H_i in a-InGaZnO₄, charge state q = -1, hydroxyl with r(O–Zn) = 2.05 Å, r(O–In) = 2.24, 2.40 Å and r(H···O) = 1.74 Å to the next O | r2SCAN meta-GGA (remark: a learned potential made the glass; this method's wavenumbers just missed their lab check) | harmonic O-H stretch wavenumber: 3182 cm-1 | O-H bond length: 0.992 Å | Bader charge of H: 0.60 e